SrHfV2O8 (P-3m1), neutral V interstitial, 36-atom cell
functional: DFT-r2SCAN
remark: doubtful
max. atomic spin moment m_s: 1.673 μB

FeVSb (P63/mmc, #194)
functional: DFT (LDA)
remark: doubtful
max. atomic spin moment m_s: 0.020 μB

Ba2MnO3 (C2/c)
functional: PBEsol+U
remark: not the ground state
max. atomic spin moment m_s: 4.469 μB

EuAl2Ge2 (P-3m1), (11-20) surface, 8.4 Å film
functional: HSE12
max. atomic spin moment m_s: 6.967 μB

V2Mo2S4Te3Se (Pm)
functional: HSE06+D3(BJ)
max. atomic spin moment m_s: 1.329 μB

TlMo2O2Cl7 (P-1)
functional: DD-RSH-CAM
remark: doubtful: the result may have an error that comes from the set-up or the analysis
max. atomic spin moment m_s: 0.532 μB

(1 1 0) GaMoO3 surface (C2/c, #15), t_film = 13.4 Å
functional: DFT-r2SCAN
remark: not the ground state
max. atomic spin moment m_s: 1.952 μB

Ti2NiO5 (Cmcm, #63), neutral vacant oxygen site (next to 1 Ni and 2 Ti), 48-site supercell
functional: DFT-r2SCAN
max. atomic spin moment m_s: 1.657 μB

CoBaTe2O8 (C2/m, #12)
functional: r²SCAN+rVV10
max. atomic spin moment m_s: 2.602 μB

monoclinic WO3 (P21/c), Al substituting for W (site 2 of 2), 1 in 8
functional: DFT-PBEsol
remark: doubtful
max. atomic spin moment m_s: 0.772 μB

(1 1 0) HoOH surface (F-43m, #216), t_film = 3.7 Å
functional: PBEsol+SOC
max. atomic spin moment m_s: 3.705 μB
maximum absolute site-resolved orbital moment m_orb: 3.443 μB

NiSn2F6 (P-3, #147)
functional: DFT-HSE06
max. atomic spin moment m_s: 1.803 μB

Gd3SbO3 (C2/m), Ba substituting for Gd (site 2 of 3), 8.33% Ba
functional: DFT-HSE06
remark: not the ground state
max. atomic spin moment m_s: 6.930 μB

(11-20) RhNbBaO6 surface (P312, #149), t_film = 10.5 Å
functional: DFT-HSE06
max. atomic spin moment m_s: 0.689 μB

Pt3VS3Se5 (Cm, #8), atomically thin sheet, 2 ML
functional: DFT-PBEsol
max. atomic spin moment m_s: 1.347 μB

Ti3Zn2O8 (C2/m, #12), neutral lithium interstitial defect, 26-site supercell
functional: DFT-r2SCAN
max. atomic spin moment m_s: 0.177 μB

(0 1 0) Bi2MnMgS4Cl2 surface (C2/m, #12), t_film = 3.8 Å
functional: DFT-PBEsol
remark: not the ground state
max. atomic spin moment m_s: 4.194 μB

K2HTiF7 (P21/m), O substituting for F (site 2 of 5), 1 in 28
functional: DFT-HSE06
remark: doubtful: the result may have an error that comes from the set-up or the analysis
max. atomic spin moment m_s: 0.699 μB

Cs2NiP2S6 (P21/c), neutral P vacancy, 44-atom cell
functional: DFT-r2SCAN
max. atomic spin moment m_s: 1.453 μB

(11-20) CuGdO2 surface (R-3m, #166), t_film = 7.2 Å
functional: HLE16
max. atomic spin moment m_s: 6.610 μB

CeIrIn5 (P4/mmm), Mn substituting for Ir, 1 in 4
functional: vdW-DF-cx
max. atomic spin moment m_s: 2.677 μB

Ba2TbSbO6 (Fm-3m)
functional: DFT-r2SCAN
max. atomic spin moment m_s: 5.863 μB

LiFeO3 (Pnna), (100) surface, 4.8 Å film
functional: DFT-PBEsol
remark: not the ground state; doubtful: the result may have an error that comes from the set-up or the analysis
max. atomic spin moment m_s: 1.556 μB

uranium oxytelluride (P4/nmm, #129)
functional: DFT-HSE06
max. atomic spin moment m_s: 1.722 μB
experiment: ordered moment 2.1 μB (for U, neutron diffraction)

copper molybdate-III
functional: r²SCAN+rVV10
remark: not the ground state
max. atomic spin moment m_s: 0.687 μB

EuLiO2 (Pnma, #62)
functional: DFT-HSE06
max. atomic spin moment m_s: 5.943 μB

ScTi2VO6 (R3)
functional: HSE03
remark: doubtful
max. atomic spin moment m_s: 2.428 μB

PdFr2H6 (Fm-3m, #225), neutral vacant hydrogen site, 36-site supercell
functional: DFT-PBEsol
remark: doubtful: differences from other cells or methods may come from unequal k-meshes, smearings or other settings
max. atomic spin moment m_s: 0.165 μB

thortveitite-type scandium pyrogermanate, rhenium at the germanium position, 1 in every 6 substituted
functional: DFT-HSE06
remark: doubtful: two programs disagree under PBEsol
max. atomic spin moment m_s: 0.526 μB

TaSmNaKO5 (P4/nmm, #129)
functional: HSE12
max. atomic spin moment m_s: 4.998 μB

Ni4CaO8 (R-3m, #166)
functional: DFT-r2SCAN
max. atomic spin moment m_s: 1.686 μB

W2NbVO10 (P4mm, #99), neutral vacant oxygen site (next to 1 Nb), 28-site supercell
functional: r²SCAN+D3(BJ)
max. atomic spin moment m_s: 0.956 μB